Simulation summary

AlBeMgCuS4 in Pc, monoclinic by r2SCAN -> electron density-of-states effective mass 0.40 m_0, m*_DOS,h 3.86 m_0, closest approach in energy of the next band to the lowest conduction band in the vicinity of the CBM 0.24 eV, lightest principal electron mass 0.32 m_0, electron effective mass in the heaviest direction 0.47 m_0, absolute CBM offset between spin channels 0.00 eV
BeSiB2N4 in Pmn21 by r2SCAN -> electron density-of-states effective mass 0.74 m_0, m*_DOS,h 1.41 m_0, closest approach in energy of the next band to the lowest conduction band in the vicinity of the CBM 0.55 eV, lightest principal electron mass 0.33 m_0, electron effective mass in the heaviest direction 0.56 m_0, absolute CBM offset between spin channels 0.00 eV